Relaxed structures from a DFT study of these cases:
- cleavage on the (0001) plane of Os (P63/mmc)
- the (0001) surface of Os (P63/mmc); cut between atomic planes 2.16 Å apart

They can include metastable forms, forms that only their symmetry keeps from distorting, and reference structures, such as a clean host or a free molecule. Many lattices were held, and may come from another functional. Learned potentials proposed many of the starting structures, and made any amorphous part.

A slab (8 Os atoms), relaxed in r2SCAN with the first 2 atoms held:
8
Lattice="2.7381 0 0 1.3691 2.3713 0 0 0 27.6" pbc="T T F"
Os 1.369 0.791 12.724
Os 2.738 1.582 14.882
Os 2.738 1.582 6.323
Os 1.369 0.791 8.401
Os 2.738 1.582 10.559
Os 1.369 0.791 17.048
Os 2.738 1.582 19.206
Os 1.369 0.791 21.283
